{"compound": "PbAt2", "system": "nanosheet, bilayer, 180° twist, At on top of Pb", "method": "r2SCAN+rVV10", "interlayer binding energy of the bilayer [J/m^2]": 0.205}
{"compound": "AlGaSeS", "system": "nanosheet, 180°-twisted bilayer, Se-on-Se stacking", "method": "r2SCAN+D3(BJ)", "interlayer binding energy of the bilayer [J/m^2]": 0.253}